{"compound": "Pr₅Sn₃(101̄0) surface", "space_group": "P6₃/mcm", "system": "outermost layer Sn, subsurface Pr", "method": "r2SCAN meta-GGA", "mean in-plane tensile surface stress [N/m]": 1.2}
{"compound": "MgCdZn2O4", "space_group": "I-42m", "system": "(102) surface, ending in O over MgCdZn2O2", "method": "r2SCAN meta-GGA", "mean in-plane tensile surface stress [N/m]": -0.7}
{"compound": "LiTbSe₂(101̄4) surface", "space_group": "R3̄m", "system": "outermost layer LiTbSe₂, subsurface LiTbSe₂", "method": "r2SCAN meta-GGA", "remark": "4f levels left out", "mean in-plane tensile surface stress [N/m]": 0.7}
{"compound": "NdAgPb(101̄0) surface", "space_group": "P6₃mc", "system": "outermost layer half a layer of Nd, subsurface AgPb", "method": "r2SCAN meta-GGA", "mean in-plane tensile surface stress [N/m]": -0.5}
{"compound": "Nd₃Cu₄Ge₄(011) surface", "space_group": "Immm", "system": "outermost layer Nd, subsurface Cu and Ge", "method": "r2SCAN meta-GGA", "mean in-plane tensile surface stress [N/m]": 1.1}
{"compound": "SbTeSe3", "space_group": "P21/m", "system": "(110) surface, ending in half a plane of Sb over Te", "method": "r2SCAN+rVV10", "mean in-plane tensile surface stress [N/m]": 0.1}
{"compound": "Y3InO", "space_group": "Pm-3m", "system": "(111) surface, ending in half a plane of O over Y3In", "method": "r2SCAN meta-GGA", "mean in-plane tensile surface stress [N/m]": 0.4}
{"compound": "BaBi₂S₄(100) surface", "space_group": "Cmcm", "system": "outermost layer BaBi₂S₄, subsurface BaBi₂S₄", "method": "r2SCAN+rVV10", "mean in-plane tensile surface stress [N/m]": 1.0}
{"compound": "YGe(101) surface", "space_group": "I4₁/amd", "system": "outermost layer Y, subsurface Ge and Y", "method": "r2SCAN meta-GGA", "mean in-plane tensile surface stress [N/m]": 1.6}
{"compound": "D0c Pt₃Al(110) surface", "system": "outermost layer half a layer of Pt, subsurface Pt", "method": "r2SCAN meta-GGA", "mean in-plane tensile surface stress [N/m]": 1.5}
{"compound": "C11b Hf₂Cu(101) surface", "system": "outermost layer half a layer of Cu, subsurface Hf", "method": "r2SCAN meta-GGA", "mean in-plane tensile surface stress [N/m]": 1.7}
{"compound": "YbSe2", "space_group": "P4/nmm", "system": "(001) surface, ending in Se over Yb", "method": "r2SCAN meta-GGA", "mean in-plane tensile surface stress [N/m]": 2.2}
{"compound": "C₁₆H₁₂MnN₂O₄(112) surface", "space_group": "P1̄", "system": "outermost layer H (out of CH), subsurface O (out of OH₂), N, half a layer of C, H, 2 H (out of OH₂), C (out of CH) and C", "method": "r2SCAN+rVV10", "mean in-plane tensile surface stress [N/m]": 0.2}
{"compound": "Ba₇TeSe₅(001) surface", "space_group": "Cmcm", "system": "outermost layer half a layer of BaTe, subsurface Ba", "method": "r2SCAN+rVV10", "mean in-plane tensile surface stress [N/m]": 0.0}
{"compound": "TaTe3", "space_group": "Cmcm", "system": "(041) surface, ending in Te over Te, Ta and Te", "method": "r2SCAN+rVV10", "mean in-plane tensile surface stress [N/m]": 0.3}
{"compound": "YMg₂Pd(010) surface", "space_group": "Cmcm", "system": "outermost layer Y, subsurface 2 Mg", "method": "r2SCAN meta-GGA", "mean in-plane tensile surface stress [N/m]": 0.7}